r2SCAN run on In4GaAlN6 [P3m1], neutral N vacancy (site 6 of 6), 36-atom cell, from the pure elements (remark: doubtful: it includes the strain energy of another functional's geometry) finished: formation energy = 1.73 eV
PET-OMat-S (machine-learned potential) run on monoclinic Ge1 Nb1 Si1 Ti1(010) slab [Cm, monoclinic], film thickness 9.1 Å finished: surface energy = 1.57 J/m^2